Computed values

Task: estimate the LDA result for AgF4Lu [P4/mmm].
Answer: electron effective mass 0.50 m_0

Q: What does r²SCAN give for LaSe3Y [Fdd2]?
A: The electron effective mass is 0.55 m_0.

Q: What does PBEsol+D3(BJ) give for Bi2CaO6 [P-31m]?
A: The electron effective mass is 0.28 m_0.

Task: estimate the r²SCAN result for SrAg6F8 [R-3] (remark: doubtful: it relaxed to a cell whose proportions differ from the given one's by over 8%).
Answer: electron effective mass 0.61 m_0

Q: What does r2SCAN+D3(BJ)-ATM give for ordered Mg0.5Cd0.5O [I-42d]?
A: The electron effective mass is 0.27 m_0.

Task: estimate the rev-vdW-DF2 result for AsSeCl [P63mc].
Answer: electron effective mass 0.29 m_0

Q: What does GGA-PBEsol give for LuInB2O6 [R-3]?
A: The electron effective mass is 0.55 m_0.

Task: estimate the WC result for GeNa2S3TeZn [Cm].
Answer: electron effective mass 0.22 m_0

Q: What does LDA+U give for Cd2Al2Se3Te2 [P-3m1]?
A: The electron effective mass is 0.29 m_0.

Task: estimate the GGA-PBEsol result for Pb6S2Se3Te [C2/m] (remark: doubtful: the gap is so narrow that the bands may be inverted).
Answer: electron effective mass 0.12 m_0

Task: estimate the r²SCAN result for Cd5PbS4Te2 [P1].
Answer: electron effective mass 0.25 m_0

Task: estimate the optB86b-vdW result for Mg4O8SiSn [F-43m].
Answer: electron effective mass 0.34 m_0